| Formula | Case | Theory | Remark | Quadrupole coupling C_Q of ¹¹⁵In [MHz] |
|---|---|---|---|---|
| non-crystalline In-Zn oxide of metal composition In:Zn = 5:1 | In atom (bonded to 4 O; 2.97 Å from the defect) at an O vacancy (charge +2; the missing O was bonded to 3 In; nearest metals In at 1.9 Å, In at 2.1 Å, In at 3.0 Å, In at 3.6 Å and In at 3.7 Å) | LAK on r2SCAN geometries | such values missed their lab check, which had only other elements; a learned potential made the glass; includes a lasting rearrangement of the glass | -184 |